Computed values

Calculations on gaseous TiCl3(hmds) (name: (bis(trimethylsilyl)amido)trichlorotitanium) with ωB97X-D3(BJ) yield a Hirshfeld charge of the titanium atom of 0.44 e, a Hirshfeld q_min(Cl) of -0.16 e, a maximum Cl partial atomic charge (Hirshfeld) of -0.12 e and a Hirshfeld group charge of the hmds ligand of -0.01 e.